DFT results

When GeSi5C5Sn (space group P3) is calculated with PBE, the computed band gap is 1.77 eV.
We ran PBEsol on fluorite-type strontium difluoride (remark: without LO-TO splitting) and found that its top optical phonon is 284 cm-1. Experiment gives it a highest zone-centre phonon of 383 cm⁻¹ (fluorite, 300 K).
When AuTlSeTe (space group P3m1, trigonal) (at 2 GPa) is calculated with MACE-MPA-0 (machine-learned potential), the volume is 30.9 Å³/atom.
When La2TaSbO8 (space group Cm, monoclinic) ((010) biaxial strain, ε = -1%) is calculated with PBEsol, the energy relative to the unstrained cell is 1.879 meV/atom and the mean in-plane stress, positive in tension is -2.235 GPa.